formula; case; theory; remark; EB(Co 2p3/2) (EF = 0, calibrated to one experimental line) [eV]
bare Co(0001); "surface Co atom (bonded to 9 Co, and to C of the adsorbate; 0.1 Å above the adsorbate-free surface's top heavy atom; one of 6 alike) beside reacted InMe3 (split into CH3In (on Co) and 2 × CH3 (on Co)), coverage 1.19 per nm²"; RPBE ΔSCF on r²SCAN+rVV10 geometries; "its lab check passed, but had no case like this; its calibration, in a metal, may not carry over; other products may be lower; about the mean of a spin-split line"; 778.17
adsorbate-free (111) surface of CoSi₂ with Si/Co/Si as its top three atomic layers; "surface Co atom (bonded to 7 Si, and to Cl of the adsorbate; 0.5 Å below the adsorbate-free surface's top heavy atom) beside reacted GeCl4 (split into Cl3Ge (on Co and Si) and Cl (on Co and Si)), coverage 0.91 per nm²"; RPBE ΔSCF on r²SCAN+rVV10 geometries; "its lab check passed, but had no case like this; its calibration, in a metal, may not carry over; other products may be lower"; 778.36